Simulation summary

Cd at the [1-210](10-12) STGB in hcp Ti (tilt axis [1-210], boundary plane (10-12)), substituting for Ti 3.2 Å from the boundary plane, one solute atom per 0.81 nm² by r2SCAN (remark: this method missed its lab check; the host has moments that may be an artifact) -> segregation energy relative to a substitutional site in bulk Ti (negative = favorable segregation) -0.13 eV